Simulation summary

At the r2SCAN+U+rVV10 level, Li5CrI8 (Cmmm) shows a calculated minimum direct band gap of 1.58 eV and a calculated electronic band gap E_g with SOC included of 1.10 eV.
According to r²SCAN, LaPtAl2Si (I4mm, tetragonal) has a lightness in the CIE L*a*b* color space of 78, a CIELAB a* of -1, a CIE b* of 1 and a metric chroma C*_ab of 2.
According to r²SCAN, Ag2Au3Ga2 (C2/m) has an elastic tensor component C44 of 29.2 GPa, an elastic tensor component C55 of 32.1 GPa, an elastic tensor component C66 of 11.8 GPa, an elastic tensor component C15 of 1.3 GPa, an elastic tensor component C25 of 3.6 GPa and an elastic tensor component C35 of 6.2 GPa.
At the r²SCAN level, La3Sn (Pm-3m, cubic) shows a lightness in the CIE L*a*b* color space of 81, a CIELAB a* of 1, a CIE b* of 6 and a metric chroma C*_ab of 6.
At the r2SCAN+rVV10 level, the 119Sn Mössbauer spectrum of GaSn4Se6 (Cc) shows a ⟨δ⟩ relative to CaSnO3 or SnO2 of 3.30 mm/s.
According to r2SCAN+rVV10, AuSn4As2 (P-1, triclinic) has an interband contribution to ε_2 at 3 eV of 15 and an interband contribution to ε_2 at 5 eV of 5.9.
According to r²SCAN, Sc2Zr4Sn3N3 (C2/c, monoclinic) has a Sn 5p orbital occupancy per atom of 2.8, a centroid of the occupied Sn 5p PDOS (E_F = 0) of -3.23 eV, a N 2p orbital occupancy per atom of 4.1 and a centroid of the occupied N 2p PDOS (E_F = 0) of -5.16 eV.
At the r2SCAN+rVV10 level, C15H14N2O4 (C2/c, monoclinic) shows a C 2p orbital occupancy per atom of 2.7, a carbon 2p band centre (filled states only, valence band top at zero) of -4.76 eV, a H 1s orbital occupancy per atom of 0.7, a hydrogen 1s band centre (filled states only, valence band top at zero) of -5.20 eV, an O 2p orbital occupancy per atom of 4.4 and an oxygen 2p band centre (filled states only, valence band top at zero) of -3.53 eV.